Task: estimate the DFT (PBEsol) result for the (010) surface plane of TiAu9 intermetallic (#12) (4.0 Å thick layer) (remark: doubtful).
Answer: density of electronic states g(E) within roughly 0.2 eV on either side of the Fermi level 0.624 states/eV per atom

Q: What does optB86b-vdW give for the (110) surface of AgAl3 (P4/nmm) (8.1 Å film)?
A: The density of electronic states g(E) within roughly 0.2 eV on either side of the Fermi level is 0.455 states/eV per atom.

Task: estimate the hybrid DFT (HSE06) result for the (110) surface plane of SrLa4Ag5 intermetallic (#123) (8.0 Å thick layer).
Answer: density of electronic states g(E) within roughly 0.2 eV on either side of the Fermi level 0.791 states/eV per atom

Task: estimate the optB86b-vdW result for the (0001) surface plane of Ir2CoAl4 intermetallic (#166) (6.6 Å thick layer).
Answer: density of electronic states g(E) within roughly 0.2 eV on either side of the Fermi level 0.530 states/eV per atom